r2SCAN+rVV10 gives orthorhombic Al3Cu2Hf2NiSc(010) surface (#38) (5.6 Å thick film) an electron work function of 3.5 eV.
r2SCAN+rVV10 predicts that the Va_{Te}⁰ defect (next to 1 V and 2 Zr) in a sheet of Te4VZr (36 atoms per supercell) (remark: doubtful) has a total magnetization of the cell of 10.04 Bohr magnetons.
HSE06 gives the (100) surface of UPTe (I4/mmm) (4.0 Å film) a computed VBM–CBM gap of 0.0 eV.
HISS predicts that cubic FeGaMn2(110) surface (6.0 Å thick film) has a magnetic moment per atom of 2.7 μ_B/atom.
PBEsol predicts that CsOsF6 (R-3m) has a strong optical absorption onset E_onset at 10 μm⁻¹ of 4.441 eV, a spectral reflectance at 589 nm of 6.050 %, a refractive index at a wavelength of 589 nm of 1.652, an imaginary refractive index (589 nm) of 0.000 and an imaginary refractive index (193 nm) of 0.005.
HISS predicts that tetragonal Ag2BBaSe4(100) surface (#121) (13.6 Å thick film) has an electronic density of states near the Fermi level (within about 0.2 eV) of 0.286 states/eV per atom.
r2SCAN+D3(BJ) predicts that orthorhombic B2C2Mg(001) surface (#58) (8.3 Å thick film) has an ionization potential of 5.3 eV.
r2SCAN+D3(BJ)-ATM gives AgIn2AsSe2 (I-4m2) (remark: doubtful: the gap is so narrow that the bands may be crossed or inverted) a computed VBM–CBM gap of 0.1 eV.
PBEsol+DMFT predicts that TaMoC2 (P-3m1) has a largest local d moment surviving at long times in the paramagnet of 0.174 Bohr magnetons and a largest instantaneous d-shell magnetic moment of 1.741 Bohr magnetons.
HSE06 predicts that monoclinic AgCl6CrTl2 (#12) has a maximum local spin moment of 2.863 Bohr magnetons.
PET-OMat-S (machine-learned potential) gives monoclinic Cu2NiSn4 (#12) an E_form of -0.1 eV per atom.
r2SCAN+D3(BJ) gives triclinic Br4C3Cl2Y6 (#2) (remark: doubtful) an orientationally averaged effective hole mass (harmonic average) of 1.113 mₑ.
r2SCAN+D3(BJ)-ATM gives NbRh2Zn (I4/mmm) an E_form of -0.6 eV per atom.
r2SCAN predicts that a neutral In vacancy (site 1 of 2) in ScIn2Al2N5 (Cm) (30-atom cell) has a mean outward relaxation of the nearest neighbours around the defect of 0.108 Å and a largest displacement of a host atom of 0.130 Å.
HSE06 predicts that the (10-11) surface of Ba3Sr2In4 (P-3m1) (9.2 Å film) (remark: doubtful: it includes the strain energy of another functional's geometry) has an E_surf of 0.5 J/m2.
PBEsol predicts that orthorhombic Cu2Se3Si (#44) has a bulk modulus of 76 GPa.
PET-OMAD-S (machine-learned potential) predicts that a neutral Nb-on-Ta antisite in TaNbIn (I4mm) (27-atom cell, from the pure elements) has an E_f of -0.2 eV.
r2SCAN predicts that orthorhombic Ga2Pd2PtRh(110) surface (#26) (3.6 Å thick film) has an electronic density of states near the Fermi level (within about 0.2 eV) of 0.766 states/eV per atom.
Measurements on undoped B4C (icosahedral, R-3m) find a band gap of 2.0 eV. vdW-DF-cx predicts that the Ga_{C} defect (site 1 of 3) in monoclinic B4C (#8) (on 1 of 12 sublattice sites) has a computed largest gap near E_F of 2.367 eV and a computed energy separation between the highest filled and lowest empty states of 0.000 eV.
r2SCAN predicts that rhombohedral Fe3IrSc2 (#166) has an electronic density of states near the Fermi level (within about 0.4 eV) of 0.487 states/eV per atom, a spin polarization near E_F of -16.28 % and a maximum local spin moment of 2.746 Bohr magnetons.
HSE06 predicts that trigonal AgIn9Ni5 (#157) has an electronic density of states near the Fermi level (within about 0.4 eV) of 0.234 states/eV per atom.
HSE03 predicts that the v_{Cu}⁰ defect (next to 5 Ag and 7 Cu) in triclinic Ag3Cu4 (#1) (35 atoms per supercell) has an electronic density of states near the Fermi level (within about 0.4 eV) of 0.241 states/eV per atom.
HSE06 gives the v_{Sb}⁰ defect in tetragonal AsB4PSb2 (#121) (32 atoms per supercell) (remark: doubtful: the moment doesn't fit the electron count, so bands are partly filled on this k-mesh) a computed energy separation between the highest filled and lowest empty states of 0.000 eV, a total magnetization of the cell of 1.5 Bohr magnetons and a maximum local spin moment of 0.146 Bohr magnetons.
r2SCAN predicts that monoclinic Cs2F4H2Si (#12) has a cell length a of 10.57 Å, a lattice parameter b of 5.951 Å, a c-axis lattice parameter of 4.924 Å, a ρ_calc of 3.991 g/cc, an average nearest-neighbour interatomic distance of 1.968 Å and an angle β between the conventional lattice vectors a and c of 92.83 deg.
r2SCAN predicts that a neutral Al-on-P antisite (next to 1 Al and 3 In) in In4AlP2As3 (Cm) (30-atom cell, from the pure elements) (remark: doubtful) has an E_f of 3.2 eV.
HSE06+D3(BJ) gives the P_{Te} defect (4-fold site) in orthorhombic PdTe4 (#53) (on 1 of 32 sublattice sites) (remark: doubtful: it includes the strain energy of another functional's geometry) a substitutional energy of 0.7 eV.
PBEsol gives monoclinic Al3Pt2Sr2(001) surface (#12) (12.9 Å thick film) an E_surf of 1.1 J/m2.
LDA gives tetragonal AgHfZr2(110) surface (#123) (4.4 Å thick film) a computed VBM–CBM gap of 0.0 eV.
r2SCAN gives the v_{Ca}⁰ defect in tetragonal AgAl3Au4Ca2 (#115) (30 atoms per supercell) an electronic density of states near the Fermi level (within about 0.4 eV) of 0.396 states/eV per atom.
r2SCAN gives rhombohedral Ba2IP(11-20) surface (#166) (9.4 Å thick film) an electron affinity χ of 1.5 eV.
LDA gives the Rb_{La}⁰ defect in monoclinic BiLaRb2Se4 (#10) (relative to the pure elements, supercell of 32 atoms) (remark: doubtful: it includes the strain energy of another functional's geometry) an E_f of 5.4 eV.
TM predicts that a neutral Al vacancy in Y3AuAl3Si2 (P31m) (54-atom cell, from the pure elements) (remark: doubtful: it includes the strain energy of another functional's geometry) has an E_f of 1.1 eV.